Crystal; Space group; Case; experiment; Method; Remark; Result
orthorhombic Li3AgO8; Amm2; -; -; PBE+D3(BJ); -; density of states within about 0.4 eV of the Fermi level 0.350 states/eV per atom
tetragonal Nb5Ge3; I4/mcm; -; -; PBE+SOC; -; density of states within about 0.4 eV of the Fermi level 0.446 states/eV per atom
monoclinic Pt4S5Se3; Pm; -; -; GFN1-xTB (tight binding); doubtful: it relaxed to a cell whose proportions differ from the given one's by over 8%; density of states within about 0.4 eV of the Fermi level 0.102 states/eV per atom
rhombohedral AlZr2Ti; R-3m; +1.6% axial strain in the [11-20] direction; -; GGA-PBE; -; "density of states within about 0.4 eV of the Fermi level 1.009 states/eV per atom; largest spin moment on one atom 1.215 μB; energy relative to the unstrained cell 1.058 meV/atom; uniaxial stress, positive in tension 1.197 GPa"
trigonal Al2Ta3Ti3C4; P-3m1; -; -; GGA-PBE; -; density of states within about 0.4 eV of the Fermi level 0.292 states/eV per atom
trigonal Zn5CuTe6; P3m1; -; -; GGA-PBEsol; -; density of states within about 0.4 eV of the Fermi level 0.232 states/eV per atom
tetragonal Mo2W2GeSi7; P4mm; under biaxial strain of -1.2% in the (001) plane; -; revTPSS; -; density of states within about 0.4 eV of the Fermi level 0.126 states/eV per atom
HfTi4Se10; P-3m1; at 3 GPa; -; GFN1-xTB (tight binding); doubtful: it relaxed to a cell whose proportions differ from the given one's by over 8%; density of states within about 0.4 eV of the Fermi level 0.938 states/eV per atom
orthorhombic Al8CuRu6Pt; Pmmm; -; -; WC; -; density of states within about 0.4 eV of the Fermi level 0.498 states/eV per atom
FeCoSn2; P6/mmm; +3.6% biaxial strain in the (0001) plane; -; GGA-PBEsol; -; "density of states within about 0.4 eV of the Fermi level 0.890 states/eV per atom; spin polarisation near the Fermi level -11.98 %; largest spin moment on one atom 2.158 μB"
orthorhombic NbScB2; Pmc2_1; -; -; r²SCAN; -; density of states within about 0.4 eV of the Fermi level 0.478 states/eV per atom
trigonal Sn6C5Ge; P3m1; -; -; rVV10; -; density of states within about 0.4 eV of the Fermi level 0.195 states/eV per atom
HfZrSi2; Pmm2; -; -; r²SCAN; -; density of states within about 0.4 eV of the Fermi level 0.361 states/eV per atom
monoclinic SnCoAg2O4; C2/m; ferromagnetic; -; r²SCAN; doubtful; "density of states within about 0.4 eV of the Fermi level 0.073 states/eV per atom; spin polarisation near the Fermi level -62.82 %"
trigonal Mo2WTaS8; P3m1; -; -; GFN1-xTB (tight binding); doubtful: it relaxed to a cell whose proportions differ from the given one's by over 8%; "density of states within about 0.4 eV of the Fermi level 0.223 states/eV per atom; shear modulus (Hill average) 26.25 GPa; Young's modulus (Hill average) 68.41 GPa; elastic constant C11 162.7 GPa; elastic constant C12 44.15 GPa; elastic constant C13 13.06 GPa"
orthorhombic Pd2As; Cmc2_1; -; -; r²SCAN; -; density of states within about 0.4 eV of the Fermi level 0.354 states/eV per atom
orthorhombic ScB7P8; Pmm2; -; -; SCAN; -; density of states within about 0.4 eV of the Fermi level 0.166 states/eV per atom
T2-Mo5B2Si; -; P = 20 GPa; -; GGA-PBE; -; density of states within about 0.4 eV of the Fermi level 0.562 states/eV per atom
trigonal Zr4SSe6Te; P3m1; under biaxial strain of -1% in the (0001) plane; -; LDA; -; density of states within about 0.4 eV of the Fermi level 0.197 states/eV per atom
monoclinic Ni3Fe3Se8; C2/m; -; -; LDA; -; "density of states within about 0.4 eV of the Fermi level 0.840 states/eV per atom; spin polarisation near the Fermi level -12.42 %; largest spin moment on one atom 0.694 μB"
cubic MnSe2; Fd-3m; in the unit cell of MnS2; unstrained MnSe2 (cubic, Pa-3): ordered moment = 5 μB (for Mn, 4.2 K); r²SCAN; -; "density of states within about 0.4 eV of the Fermi level 0.286 states/eV per atom; spin polarisation near the Fermi level 46.62 %; largest spin moment on one atom 3.096 μB"
trigonal AlB2N3; P3m1; -; -; WC; doubtful: the average over energy may be far from the value at the Fermi level itself, and can even change the other way; density of states within about 0.4 eV of the Fermi level 0.194 states/eV per atom
LuBi2; Cmce; -; -; LAK; -; density of states within about 0.4 eV of the Fermi level 0.359 states/eV per atom
monoclinic WTiNb2O8; Cm; -0.75% axial strain in the [001] direction; -; GGA-PBE; -; density of states within about 0.4 eV of the Fermi level 0.331 states/eV per atom